Calculated properties

formula & space group & system & theory & remark & result \\
\hline
Ga7AlAs8 & F-43m & La on Ga's site, an ordered alloy, on the 4a site with 4 As neighbours at a mean 2.46 Å, in the growth that favours it most, with chemical potentials relative to the elements of -2.77 eV for La and -0.02 eV for Ga & r²SCAN with HSE06 band edges & not converged with the cell's size; the defect may not keep this charge in a larger cell; not checked against measurements & formation energy (charge +1, Fermi level at VBM) 3.01 eV \\
added carbon atom in amorphous Ru72B28 & - & single cell, highest saddle along the lowest-barrier percolating path, neighbours Ru at 1.87, 1.91, 1.96, 2.22 Å, no ZPE & PBEsol on rescaled r²SCAN geometries & not checked against measurements; a most stable site has a host atom moved to another place, and a lower one may have been missed; for H in metallic glasses such barriers are mostly above the measured ones; a learned potential made the glass & activation energy for diffusion 1.53 eV \\
freestanding (101)-oriented tetragonal Hf0.5Zr0.5O2 (P42/nmc) thin film with a thickness of 6 cation layers & - & indexed on a 3.6 × 3.6 × 5.2 Å cell, Hf and Zr in alternate planes, with 2 H2O taken up on each face, doped with 1 La for Hf and 1 interstitial H per 45 Å² cell, dopants in the outermost cation layer at the face with the higher vacuum level before doping & PBEsol on r²SCAN+rVV10 geometries & the same calculation in r2SCAN+rVV10 missed its lab check & E_seg vs. slab center (negative favors segregation) -1.613 eV per La \\
(10-14) facet of CoCl2 & - & ligand transfer Cl* + CF3COOH → CF3COO* + HCl, which hands CF3COO to a top Co atom (originally bonded to 5 Cl), cell area 1.49 nm² & r²SCAN+rVV10 & - & product-state length of the new O-Co bond 1.93 angstrom \\
luzonite Ga3AlAs4 & P-43m & Ta on Ga's site, an ordered alloy & r²SCAN & the spin is unsure & number of unpaired electrons in the +2 charge state 0.0; number of unpaired electrons in the +1 charge state 1; number of unpaired electrons in the 0 charge state 2; μ_Ta in the PAW sphere at defect charge state q = +1 0.64 μB; μ_Ta in the PAW sphere at defect charge state q = 0 1.19 μB \\
In-Zn-O in the amorphous phase (In:Zn at. ratio 5:1) & - & 12 O atoms (those within 4 Å of the defect) at interstitial H (charge -1; as H on metal; nearest metals In at 1.8 Å, In at 2.2 Å, In at 2.8 Å, In at 3.0 Å and In at 3.3 Å) & r²SCAN & not checked against measurements; a learned potential made the glass; the structure isn't a minimum in HSE06; usually not the lowest form at this charge; without the cell's charged background, about 0.2 eV higher per unit of positive charge & average O 1s XPS binding-energy shift (initial-state approximation, referenced to the same atoms without the defect) -0.11 eV \\
InMe3 adsorbed on β-Si3N4(0001) with 6.0 Cl and 6.0 NH per nm² & - & coverage 0.67 per nm², reacted: split into InC2H6Cl (with Cl from the surface, unbound) and CH3 (on Si), 1 In-C bond opened & RPBE-D3//r²SCAN+rVV10 & not checked against measurements; other products may be lower & energy of reactive adsorption from the gas phase, negative for exothermic adsorption -1.20 eV \\
In1 P1 & - & O_P-Be_In complex, charge 0, C3v symmetry, local vibrational mode: the 5th highest of 8, mostly of atoms other than the defect's Be and O, 2-fold degenerate, in a phonon gap & r²SCAN & - & fraction of the mode's kinetic energy on a P atom 2.17 Å from the defect's Be atom (largest fraction among 3 such atoms) 0.18; fraction of the mode's kinetic energy on a P atom 2.17 Å from the defect's Be atom (2nd largest fraction among 3 such atoms) 0.17; kinetic energy fraction of the mode localised on the 3rd largest contributor of the 3 P neighbours at 2.17 Å from the defect Be 0.16; modal KE fraction (nearby P, higher value of 2) 0.04; fractional contribution of a nearby phosphorus atom to the kinetic energy of the mode (lesser of 2 such contributions) 0.04 \\
SiCl2* → SiCl* + Cl* on F-precovered, Si-terminated Mo3Si(110) (14.8 F/nm²) & - & A = 1.35 nm² & rev-vdW-DF2 & this method missed its lab check on clean surfaces' barriers; the surface itself rearranges; the layer rearranges into a lower form than its reference; the layer has a lower arrangement that the search missed; the barrier may be too high, as the path starts above the reactants' lowest state; counts from the reactant's rearranged layer; the top may be too high, as its layer is in a higher form than the reactant's; may include a further rebuilding of the surface; only an estimate, as no saddle converged & activation energy from the adsorbed reactant 1.22 eV \\
surface reaction O2(ads) → 2 O(ads) on O-precovered tetragonal WSi2(112) (Si termination, 12.9 O/nm²) & - & A = 1.24 nm² & RPBE//rev-vdW-DF2 & the surface itself rearranges; the layer rearranges into a higher form than its reference, and a lower one may exist; may include a further rebuilding of the surface & E_a of the reverse step, with the products adsorbed apart as the reference 4.53 eV \\
reaction Ru(C2H5)Cp(CO)2* + H* → RuCp(CO)2* + C2H6* on Ru(10-15) precovered with 11.8 H per nm² & - & A = 1.69 nm² & optB88-vdW//rev-vdW-DF2 & the same calculation in rev-vdW-DF2 missed its lab check on clean surfaces' barriers; it binds differently on the clean surface; the clean surface's cell may differ in width & change in apparent activation energy relative to the clean surface, both measured from the gas phase 0.85 eV \\
GaP & F-43m & recoiling Ga atom, bonded to 4 P, 144-atom cell at 0 K, kicked about 3° off [100], 53° from pointing at a bonded neighbour, on a line that passes 1.8 Å from the P atom 4.2 Å ahead, one trajectory after a recoil of 18.8 eV & HSE06 on r²SCAN geometries & not checked against measurements & total formation energy of the relaxed residual defects 7.13 eV \\